Calculated properties

Calculations on P on N's site next to interstitial H in wurtzite GaN (space group P63mc) (charge 0, spin 1/2, about Cs symmetry, nucleus: Ga with 4 N at 1.91 to 1.96 Å, 4.21 Å from the atom with the most spin, mean of 2 alike) with r²SCAN on HSE06 geometries (remark: this charge is never the stable one) yield a CQ(⁶⁹Ga) of 6.42 MHz and a Voronoi spin population of the atom of 0.005 electrons.